Calculated properties

Formula	Theory	Thermal trap depth (1st electron) [eV]	Optical ionization energy of the first trapped electron [eV]	U (correlation energy) [eV]	E_binding [eV]
O3c vacancy with one Ti neighbor in HfO2 under Δμ(O) = −1 eV	VASP (PBEsol, Makov-Payne)	1.45	2.40	0.344	0.485